Simulation summary

crystal; symmetry; functional; result
SbP2O6F2; P-3; r2SCAN+rVV10; "zz component of the O electric-field-gradient tensor in its principal axis system 10.9 ×10²¹ V/m²; EFG asymmetry parameter η at the O site 0.40; absolute value of eQV_zz/h at the oxygen nucleus 6.73 MHz; highest ν_NQR(O) 1.96 MHz; zz component of the F electric-field-gradient tensor in its principal axis system 17.1 ×10²¹ V/m²; EFG asymmetry parameter η at the F site 0.00"
Na2Ni(C5O5)2·6H2O; P-1; r2SCAN+U+rVV10; Ni magnetic moment 1.71 μB
V2IrPt8; C2/m; r²SCAN; "electron occupation of the 3d subshell per vanadium atom 3.8; DOS-weighted average of E − EF over occupied V 3d states -2.40 eV; electron occupation of the 5d subshell per iridium atom 8.0; DOS-weighted average of E − EF over occupied Ir 5d states -2.95 eV; electron occupation of the 5d subshell per platinum atom 8.9; DOS-weighted average of E − EF over occupied Pt 5d states -3.84 eV"
K2PaUTe4; P2/m; r2SCAN+rVV10; "⟨q_Bader⟩(K) 0.79 e; ⟨q_Bader⟩(Pa) 1.76 e; ⟨q_Bader⟩(U) 1.65 e; ⟨q_Bader⟩(Te) -1.25 e"